Computed values

[r2SCAN meta-GGA] BaYPt₂P₂ (P3̄m1, No. 164): density of states at the Fermi level = 0.19 per eV per atom
[r2SCAN meta-GGA] Mg₆RuGa₂ (P6̄2m, No. 189): total magnetic moment per atom = 0.10 μB per atom
[r2SCAN meta-GGA] Li₂CdSiO₄ (Pnma, No. 62): hydrostatic pressure coefficient of the energy gap = 25.7 meV/GPa, computed change in band gap per unit volumetric strain = -2.12 eV, computed direct band gap deformation potential ∂Eg,dir/∂ln V = -3.65 eV, bulk modulus B = 82.4 GPa
[r2SCAN meta-GGA] Ta₂VC₂ (C2/m, No. 12) (remark: metallic, and in good metals electrons carry most of the heat): bulk/shear modulus ratio = 1.72, longitudinal sound velocity vL = 6.16 km/s, shear-wave speed cs = 3.53 km/s, Debye sound velocity vD = 3.92 km/s, Debye characteristic temperature = 509 K, minimum lattice thermal conductivity κ_min = 1.4 W/m-K